Crystal & System & Theory & Remark & Activation energy from the adsorbed reactant [eV] \\
\hline
reaction Si(CH3)2(OC(CF3)(CHC(CF3)(O)))* → hfac* + Si(CH3)2* on Ir(111) & hfac: hexafluoroacetylacetonate & rev-vdW-DF2 & this method missed its lab check & 0.68 \\